First-principles data

Hg2 K4 Li2 S5 [Fmm2]
functional: r²SCAN+rVV10
computed band gap: 2.45 eV

Bi1 Na1 S2 [C2/c]
functional: GGA-PBE
volume: 24.6 Å³/atom

F6 Mo1 Tl2 [I4/mmm]
functional: r²SCAN+U
density: 6.35 g/cm³
energy above competing phases: 29 meV/atom

Mg1 Ni1 O4 Si1 [Imma]
functional: r²SCAN+U
net magnetic moment: 0.00 μB/atom

Os4Be2Si3 [Cmmm]
functional: DFT-LDA
formation energy: -0.39 eV/atom

B1 Ni1 Re1 [Pnma]
functional: r²SCAN
formation energy: -0.25 eV/atom

Cl1 In1 O1 [Pmmn]
functional: rev-vdW-DF2
volume: 19.8 Å³/atom

Pt1 Re3 [P6₃/mmc]
functional: GGA-PBE
volume: 14.9 Å³/atom

Au5 Cs4 K1 [P3m1]
functional: GGA-PBE
formation energy: -0.26 eV/atom

KCuSe [P4/nmm]
functional: HSE
computed band gap: 1.43 eV

As2 K2 O1 Ti2 [C2/m]
functional: a learned potential, on a structure that the potential relaxed and DFT didn't
volume by a learned potential, on a structure that it relaxed and DFT didn't: 24.57 Å³ per atom
formation energy by a learned potential, on a structure that it relaxed and DFT didn't: -1.175 eV per atom
energy above rivals by a learned potential, on a structure that it relaxed and DFT didn't: 161 meV per atom

Ba1 Hf1 S3 [Pm-3m]
functional: G0W0@r²SCAN
least direct gap by G0W0 from r2SCAN: 2.22 eV
excess of the least direct gap over the band gap by G0W0 from r2SCAN: 0.43 eV

half-Heusler HfCoSb [F-43m]
functional: GGA-PBE
formation energy: -0.69 eV/atom

K4 Pd1 Sn4 [F-43m]
functional: GGA-PBE
net magnetic moment: 0.00 μB/atom

CsCd4Sb3 [P4/mmm]
functional: HSE
computed band gap: 0.08 eV

C1 F1 La1 N2 [Cmcm]
functional: r²SCAN
density: 4.95 g/cm³
energy above competing phases: -18 meV/atom
cohesive energy: 6.30 eV/atom